Calculated properties

- B(01-12)/LiZnN(100) stack, fit 3: r2SCAN+rVV10 work per unit area to separate the interface into two free surfaces 3.75 J/m², shortest distance across the interface 1.47 Å, interfacial dipole 1.26 eV
- P4/mmm NbIr(100) on Pa-3 MgSe2(110): r2SCAN+rVV10 (remark: this method failed a lab check: work of separation) work per unit area to separate the interface into two free surfaces 3.36 J/m²
- AlInP2(100) [zincblende (110)]/YSF(10-10) stack: r2SCAN+rVV10 work per unit area to separate the interface into two free surfaces 0.666 J/m², shortest distance across the interface 2.50 Å, interfacial dipole -0.303 eV
- CuCrO2(1-102)/SrHCl(001) stack: r2SCAN+rVV10 work per unit area to separate the interface into two free surfaces 0.454 J/m², shortest distance across the interface 2.61 Å, interfacial dipole 0.348 eV
- Mg2NF(101)/OsAs2(010) stack, fit 2: r2SCAN+rVV10 work per unit area to separate the interface into two free surfaces 0.705 J/m², shortest distance across the interface 1.90 Å, interfacial dipole -2.08 eV
- GaSb(110)/SrV2O6(001) stack: r2SCAN+rVV10 work per unit area to separate the interface into two free surfaces 0.309 J/m², shortest distance across the interface 1.90 Å, interfacial dipole -0.405 eV
- Pm-3m SrZrO3(110) on P-4m2 AlInAs2(100) [zincblende (110)]: r2SCAN+rVV10 work per unit area to separate the interface into two free surfaces 1.91 J/m², shortest distance across the interface 1.78 Å, interfacial dipole -1.81 eV
- NaMgF3(010)/ZnAl2Se4(100) stack: r2SCAN+rVV10 work per unit area to separate the interface into two free surfaces 0.177 J/m², shortest distance across the interface 2.93 Å, interfacial dipole 0.157 eV
- Fm-3m Al(110) on P-3m1 Mg3Nb6O11(10-10): r2SCAN+rVV10 (remark: this method failed a lab check: work of separation) work per unit area to separate the interface into two free surfaces 1.69 J/m²
- Pna21 ZnSiN2(010) on Fm-3m SrO(100): r2SCAN+rVV10 work per unit area to separate the interface into two free surfaces 2.15 J/m², shortest distance across the interface 1.75 Å, interfacial dipole 4.33 eV
- Nb3Te(110)/ScNiSb(110) stack: r2SCAN+rVV10 (remark: this method failed a lab check: work of separation) work per unit area to separate the interface into two free surfaces 3.17 J/m²
- YMg(111)/LaZn5(0001) stack: r2SCAN+rVV10 work per unit area to separate the interface into two free surfaces 3.28 J/m², shortest distance across the interface 2.78 Å, work function of the film minus that of the substrate -1.91 eV
- Ti(10-10)/Ni3P(110) stack: r2SCAN+rVV10 work per unit area to separate the interface into two free surfaces 4.22 J/m², shortest distance across the interface 2.37 Å, work function of the film minus that of the substrate -0.921 eV
- TiGe2(111)/Ag2F(10-10) stack: r2SCAN+rVV10 work per unit area to separate the interface into two free surfaces 1.45 J/m², shortest distance across the interface 1.91 Å, work function of the film minus that of the substrate -0.517 eV
- CaWO4(001)/TlAlF4(001) stack: r2SCAN+rVV10 work per unit area to separate the interface into two free surfaces 0.200 J/m², shortest distance across the interface 3.16 Å, interfacial dipole 0.452 eV
- Zr(10-10)/Nb3Se4(10-10) stack: r2SCAN+rVV10 work per unit area to separate the interface into two free surfaces 2.36 J/m², shortest distance across the interface 2.63 Å, work function of the film minus that of the substrate -1.11 eV
- R-3m PdCoO2(01-12) on Imma BaAg2(011): r2SCAN+rVV10 work per unit area to separate the interface into two free surfaces 1.63 J/m², shortest distance across the interface 2.40 Å, work function of the film minus that of the substrate 2.69 eV
- Bi2MoO6(110)/LiCoO2(10-14) stack: r2SCAN+rVV10 work per unit area to separate the interface into two free surfaces 0.953 J/m², shortest distance across the interface 1.85 Å, interfacial dipole -0.124 eV
- PtSe2(0001)/t-ZrO2(101) stack: r2SCAN+rVV10 (remark: this method failed a lab check: work of separation) work per unit area to separate the interface into two free surfaces 0.571 J/m²
- NbTe4(111)/hexagonal MoS2(0001) stack: r2SCAN+rVV10 (remark: this method failed a lab check: work of separation) work per unit area to separate the interface into two free surfaces 0.230 J/m²
- tetragonal BaTiO3(100)/Y2Si2O7(110) stack: r2SCAN+rVV10 work per unit area to separate the interface into two free surfaces 1.36 J/m², shortest distance across the interface 2.02 Å
- Cr(110) on K2NiF4-type Sr2TiO4(001): r2SCAN+rVV10 (remark: this method failed a lab check: a work of adhesion's change between two substrates) reversible work per unit area to separate the interface into two free surfaces 1.11 J/m², W_adh (upper limit 2 × metal surface energy) 1.11 J/m², Young contact angle θ_Y 130 deg
- Na2Te(111)/SrCaSi(100) stack: r2SCAN+rVV10 work per unit area to separate the interface into two free surfaces 0.891 J/m², shortest distance across the interface 3.03 Å, interfacial dipole -0.198 eV
- RbHoS2(10-14)/SiC(110) (F-43m) stack: r2SCAN+rVV10 work per unit area to separate the interface into two free surfaces 1.28 J/m², shortest distance across the interface 2.28 Å, interfacial dipole -2.14 eV
- LiBr(100)/RbF(100) stack, fit 2: r2SCAN+rVV10 work per unit area to separate the interface into two free surfaces 0.276 J/m², shortest distance across the interface 1.76 Å, interfacial dipole 1.54 eV
- Au(111)/Y2C(0001) stack: r2SCAN+rVV10 work per unit area to separate the interface into two free surfaces 3.61 J/m², shortest distance across the interface 2.91 Å, work function of the film minus that of the substrate 1.16 eV
- Nb3Te(111)/Cu(111) stack: r2SCAN+rVV10 work per unit area to separate the interface into two free surfaces 3.23 J/m², shortest distance across the interface 2.46 Å, work function of the film minus that of the substrate -1.31 eV
- ZnAs2(100)/MgGeP2(100) stack: r2SCAN+rVV10 work per unit area to separate the interface into two free surfaces 0.781 J/m², shortest distance across the interface 2.29 Å, interfacial dipole -0.597 eV
- Ag(111) on rhombohedral trifluoride-type AlF3(01−12): r2SCAN+rVV10 (remark: this method failed a lab check: a work of adhesion's change between two substrates) reversible work per unit area to separate the interface into two free surfaces 0.340 J/m², W_adh (upper limit 2 × metal surface energy) 0.342 J/m², Young contact angle θ_Y 136 deg
- Gd2BiO2(103)/CoSi2(110) stack: r2SCAN+rVV10 work per unit area to separate the interface into two free surfaces 1.67 J/m², shortest distance across the interface 1.72 Å, work function of the film minus that of the substrate -1.33 eV
- Fm-3m Rh(100) on Cmce Ba2PdF6(100): r2SCAN+rVV10 (remark: this method failed a lab check: work of separation) work per unit area to separate the interface into two free surfaces 0.944 J/m²
- Zr5Te6(11-20)/GeSb2Te4(0001) stack: r2SCAN+rVV10 (remark: this method failed a lab check: work of separation) work per unit area to separate the interface into two free surfaces 0.669 J/m²